Computed values

When YMnC2 in P63/mmc is calculated with DFT-PBEsol, the density of states within about 0.4 eV of the Fermi level is 0.531 states/eV per atom, the spin polarisation near the Fermi level is 12.41 % and the largest spin moment on one atom is 1.645 μB.